Calculations on the reaction N-H* + Hf(NMe2)4 → N-Hf(NMe2)3* + HNMe2 (Hf(NMe2)4 = tetrakis(dimethylamido)hafnium) at a full inhibitor layer of dichlorodimethylsilane (bound by SiMe2Cl2 + H* → SiC2H6Cl* + HCl; 2.6 per nm²) on amorphous Si3N4 with 4.3×10¹⁴ cm⁻² NH2 and 4.3×10¹⁴ cm⁻² NH (1.16 nm² cell, gas at 10 Pa) with transition-state theory on r²SCAN+rVV10 (remark: not checked against measurements; its edge-sharing tetrahedra may be unusually reactive; one patch of a glass that a learned potential made; the slab has a lower form; with estimated vibrations) yield an Arrhenius activation energy at 250 °C, relative to the adsorbed state of 1.71 eV, a log₁₀ of the Arrhenius prefactor for the surface reaction starting from the adsorbed state, in s⁻¹, at 250 °C of 8.6, a log10 k_fwd (k_fwd in s⁻¹, adsorbed reactant) at 250 °C of -7.9, a common logarithm of the rate coefficient for the reverse process (per second) at 250 °C of 12.3 and a lg of the reactive collision probability at the surface at 250 °C of -20.7.
Calculations on the reaction O-H* + EtI → O-C2H5* + HI (EtI = iodoethane) on amorphous Al2O3 with 7.2 OH per nm² (1.11 nm² cell, gas at 10 Pa) with transition-state theory on ωB97M-V//r²SCAN+rVV10 (remark: r2SCAN+rVV10 missed its lab check on sticking probabilities; one patch of a glass that a learned potential made; other bonds change too; the slab has a lower form) yield an Arrhenius activation energy at 250 °C, relative to the adsorbed state of 0.87 eV, a log10 k_fwd (k_fwd in s⁻¹, adsorbed reactant) at 250 °C of 3.6, a common logarithm of the rate coefficient for the reverse process (per second) at 250 °C of 11.1 and a lg of the reactive collision probability at the surface at 250 °C of -7.1.
With transition-state theory on rev-vdW-DF2//r²SCAN+rVV10, we obtain for the reaction O-H* + Ru(PhEt)(Et-chd) → O-Ru(PhEt)(Et-chd·H)* (Ru(PhEt)(Et-chd) = (1-ethyl-1,4-cyclohexadiene)(ethylbenzene)ruthenium) at a full inhibitor layer of (dimethylamino)trimethylsilane (bound by SiMe3(NMe2) + H* → SiC3H9* + C2H7N; 2.8 per nm²) on a-SiO2 (4.1 OH/nm²) (1.45 nm² cell, gas at 10 Pa) (remark: not checked against measurements; a higher saddle may lie on the way; a spectator ligand has slipped on or left its metal; an unconfirmed saddle; crowded by its periodic images; one patch of a glass that a learned potential made; the slab has a lower form; with estimated vibrations) an Arrhenius activation energy at 250 °C, relative to the adsorbed state of 3.90 eV, a log10 k_fwd (k_fwd in s⁻¹, adsorbed reactant) at 250 °C of -24.5 and a lg(r_f / s⁻¹) per site, reverse reaction excluded, T = 250 °C of -34.9.
Calculations on the reaction Mo(NMe2)4 → C8H23MoN4* + H* (by C-H scission; Mo(NMe2)4 = tetrakis(dimethylamido)molybdenum) at a full inhibitor layer of acetic acid (bound by AcOH → C2H3O2* + ½ H2; 7.4 per nm²) on bare W(110) (1.48 nm² cell, gas at 10 Pa) with transition-state theory on r²SCAN+rVV10 (remark: not checked against measurements; from a constrained structure, not a true saddle; the inhibitors move aside, over an unknown barrier; with estimated vibrations) yield an Arrhenius activation energy at 250 °C, relative to the adsorbed state of 4.55 eV, a log₁₀ of the Arrhenius prefactor for the surface reaction starting from the adsorbed state, in s⁻¹, at 250 °C of 8.6, a log10 k_fwd (k_fwd in s⁻¹, adsorbed reactant) at 250 °C of -35.2 and a lg of the reactive collision probability at the surface at 250 °C of -49.7.
Calculations on the reaction Ru(EtCp)2 → C14H17Ru* + H* (by C-H scission; Ru(EtCp)2 = bis(ethylcyclopentadienyl)ruthenium) at a full inhibitor layer of thiophene (bound by thiophene → C4H4S*; 2.5 per nm²) on Ru(0001) (clean surface) (1.57 nm² cell, gas at 10 Pa) with transition-state theory on optB88-vdW//r²SCAN+rVV10 (remark: not checked against measurements; with estimated vibrations) yield an Arrhenius activation energy at 250 °C, relative to the adsorbed state of 0.89 eV, a log10 k_fwd (k_fwd in s⁻¹, adsorbed reactant) at 250 °C of 4.3, a common logarithm of the rate coefficient for the reverse process (per second) at 250 °C of 12.6 and a lg of the reactive collision probability at the surface at 250 °C of -4.2.
With transition-state theory on rev-vdW-DF2//r²SCAN+rVV10, we obtain for the reaction O-H* + HfCp2Me2 → O-Hf(C5H5)2Me* + CH4 (HfCp2Me2 = bis(cyclopentadienyl)dimethylhafnium) at a full inhibitor layer of bis(dimethylamino)dimethylsilane (bound by SiMe2(NMe2)2 + H* → SiC4H12N* + C2H7N; 1.7 per nm²), less one molecule per cell, on a-HfO2 (6.7 OH/nm²) (1.19 nm² cell, gas at 10 Pa) (remark: not checked against measurements; one patch of a glass that a learned potential made; with estimated vibrations) an Arrhenius activation energy at 250 °C, relative to the adsorbed state of 1.02 eV, a log10 k_fwd (k_fwd in s⁻¹, adsorbed reactant) at 250 °C of 1.0, a common logarithm of the rate coefficient for the reverse process (per second) at 250 °C of -11.2, a −k_B d ln k_des/d(1/T) of the gaseous product at 250 °C of 0.10 eV, a base-10 logarithm of the product desorption rate constant in s⁻¹ at 250 °C of 12.0 and a lg of the reactive collision probability at the surface at 250 °C of -8.2.
Calculations on the reaction Hthd → thd* + H* (by O-H scission, with the H going to the surface's N; Hthd = 2,2,6,6-tetramethyl-3,5-heptanedione (enol)) on bare TiN(100) (1.78 nm² cell, gas at 10 Pa) with transition-state theory on r²SCAN+rVV10 (remark: this method missed its lab check on sticking probabilities; a structure isn't fully relaxed; the path was followed in a higher electronic state) yield an Arrhenius activation energy at 250 °C, relative to the adsorbed state of 1.01 eV, a log₁₀ of the Arrhenius prefactor for the surface reaction starting from the adsorbed state, in s⁻¹, at 250 °C of 14.4, a log10 k_fwd (k_fwd in s⁻¹, adsorbed reactant) at 250 °C of 4.7, a common logarithm of the rate coefficient for the reverse process (per second) at 250 °C of 6.7 and a lg(r_f / s⁻¹) per site, reverse reaction excluded, T = 250 °C of 4.1.
Calculations on the reaction Zr(NMe2)4 → C8H23N4Zr* + H* (by C-H scission; Zr(NMe2)4 = tetrakis(dimethylamido)zirconium) at a full inhibitor layer of butanethiol (bound by BuSH → C4H9S* + ½ H2; 6.1 per nm²) on bare Cu(111) (1.48 nm² cell, gas at 10 Pa) with transition-state theory on r²SCAN+rVV10 (remark: not checked against measurements; a surface atom is drawn up, over an unknown barrier; from a constrained structure, not a true saddle; with estimated vibrations) yield an Arrhenius activation energy at 250 °C, relative to the adsorbed state of 3.17 eV, a log₁₀ of the Arrhenius prefactor for the surface reaction starting from the adsorbed state, in s⁻¹, at 250 °C of 10.7, a log10 k_fwd (k_fwd in s⁻¹, adsorbed reactant) at 250 °C of -19.8 and a lg of the reactive collision probability at the surface at 250 °C of -35.4.